First-principles data

- SnSi3O8 (P2/m, #10): r²SCAN volume 8.8 Å³/atom
- Ta4Ga3Al (Pmm2), +1.5% uniaxial strain along [001], other dimensions held: MACE-MPA-0 (machine-learned potential) energy relative to the unstrained cell 3.380 meV/atom, uniaxial stress, positive in tension 4.294 GPa
- Ga2CuPSe2 (I-4m2, #119): GGA-PBEsol (remark: without LO-TO splitting) highest zone-center phonon 352 cm-1
- Y6Si2PTe3 (C2/m, #12), +3% biaxial strain parallel to (001): r²SCAN density of states within about 0.4 eV of the Fermi level 0.240 states/eV per atom, energy relative to the unstrained cell 18.58 meV/atom, mean in-plane stress, positive in tension 3.543 GPa
- NbTiMoS6 (P3m1), +2% biaxial strain in the (0001) plane, other dimensions held: GFN1-xTB (tight binding) (remark: doubtful: it relaxed to a cell whose proportions differ from the given one's by over 8%) density of states within about 0.2 eV of the Fermi level 0.731 states/eV per atom, energy relative to the unstrained cell 7.490 meV/atom, mean in-plane stress, positive in tension 3.240 GPa
- SnZnSeTe (P3m1, #156): rVV10 shear modulus (Hill average) 11.62 GPa, Young's modulus (Hill average) 30.76 GPa, elastic constant C11 58.37 GPa, elastic constant C12 27.00 GPa, elastic constant C13 14.58 GPa, elastic constant C33 41.17 GPa
- CrNb3ZrN5 (R3m, #160): MACE-MPA-0 (machine-learned potential) volume 10.7 Å³/atom
- BaPbIn4O8 (Pm): GGA-PBEsol formation energy -1.61 eV/atom
- ScBr2I (C2/m, #12), +2.4% (001) biaxial strain, out-of-plane dimension fixed: rev-vdW-DF2 hole mass (harmonic mean over directions) 0.753 m_e, energy relative to the unstrained cell 4.941 meV/atom, mean in-plane stress, positive in tension 1.052 GPa
- C5H13Cl3N2Mn (P21, #4): rVV10 volume 10.9 Å³/atom
- BiScO3 (Cc, #9): HSE calculated band gap 3.76 eV
- VBaI4 (P2/m, #10): r²SCAN+D3(BJ) shear modulus (Hill average) 7.48 GPa, Young's modulus (Hill average) 19.06 GPa, largest spin moment on one atom 2.681 μB, Poisson's ratio (Hill average) 0.274
- C11H24Cl6In2Te2 (P-1, #2): r²SCAN+rVV10 electron effective mass 1.68 m_e
- TiAgScSe4 (Imma, #74): PET-OMat-S (machine-learned potential) (remark: without LO-TO splitting) highest zone-center phonon 278 cm-1
- VMg2O3 (Immm, #71): LAK (remark: doubtful: it includes the strain energy of another functional's geometry) formation energy -2.79 eV/atom
- AlMoVGe3 (Cm, #8): GGA-PBEsol formation energy -0.23 eV/atom
- fergusonite NbLuO4 (C2/c, #15), -1% uniaxial strain parallel to [010]: HSE12s+SOC calculated smallest direct gap 5.754 eV, hole mass (harmonic mean over directions) 1.684 m_e, energy relative to the unstrained cell 0.836 meV/atom, uniaxial stress, positive in tension -2.296 GPa
- YRu3AlSn (P63/mmc), +1.2% biaxial strain in the (0001) plane: r²SCAN+D3(BJ)-ATM density of states within about 0.4 eV of the Fermi level 1.021 states/eV per atom, energy relative to the unstrained cell 4.184 meV/atom, mean in-plane stress, positive in tension 3.047 GPa
- Zn4HgS3Se2 (Imm2, #44), -2.4% biaxial strain parallel to (100): HSE calculated band gap 2.07 eV
- Sr2Ag2SeTeF2 (Cmm2): GGA-PBEsol volume 20.6 Å³/atom
- In4Cu9 (P-43m, #215), 5 GPa: OFR2 density of states within about 0.4 eV of the Fermi level 0.184 states/eV per atom
- In2Si5 (R-3m): GGA-PBEsol formation energy 0.32 eV/atom
- Al3Ga5TeSe7 (P3m1, #156), -2.25% biaxial strain parallel to (0001): DFT-LDA (remark: doubtful: the gap is so narrow that the bands may be inverted) hole mass (harmonic mean over directions) 0.254 m_e
- Pd2BaSb2 (I4/mmm, #139), +3.6% uniaxial strain parallel to [100]: DFT-LDA calculated band gap 0.00 eV
- Pb5ZnSe5Te (P3): ωB97X calculated smallest direct gap 5.609 eV
- Al5Cu2NiIr2 (Cm, #8), -1.5% biaxial strain parallel to (010): HSE12s density of states within about 0.2 eV of the Fermi level 0.324 states/eV per atom
- Mg2Zr2CoPdIn2 (P-4m2): GGA-PBEsol volume 18.2 Å³/atom
- SnIn2ZnN4 (Pm, #6): SOGGA11 (remark: without LO-TO splitting) highest zone-center phonon 612 cm-1
- OsO2F4 (P61, #169), +0.5% biaxial strain parallel to (0001): HSE06+D3(BJ) electron effective mass 4.57 m_e
- C4H12Br4FeAs (F-43m, #216), +4.5% [001]/[110] shear strain: TASK largest spin moment on one atom 3.992 μB
- Al4As3Sb (R3m, #160), -1% uniaxial strain parallel to [0001]: GFN1-xTB (tight binding) energy relative to the unstrained cell 0.643 meV/atom, uniaxial stress, positive in tension -0.920 GPa
- MnSr3O (Pm-3m, #221): r²SCAN density of states within about 0.2 eV of the Fermi level 0.728 states/eV per atom, largest spin moment on one atom 4.487 μB